r2SCAN predicts that a (101)-oriented surface of BaNRh (No. 131) (Ba termination above RhN₂ and, on the other side, Rh termination above Ba) has a mean surface energy of 0.99 J/m² and a mean tensile surface stress averaged over directions of 0.9 N/m.